- bare ruthenium(0001) versus amorphous HfO2, OH coverage 6.7 nm⁻², initial uptake of tetrakis(tert-butoxo)hafnium after the inhibitor (dimethylamino)trimethylsilane (100 Pa; a full layer wherever it stays), precursor gas at 10 Pa: transition-state theory on r²SCAN+rVV10 (no better than guessing on published processes) (remark: this method missed its lab check on sticking probabilities; first steps on ideal surfaces, not a film's selectivity; one patch of a glass that a learned potential made; this approach missed its lab check on selectivity; uptake on HfO2 is rough; uptake on Ru(0001) may be too high) log10 of the uptake rate on Ru(0001) over that on HfO2 (150 °C) 4.3, log10 of the uptake rate on Ru(0001) over that on HfO2 (250 °C) 3.9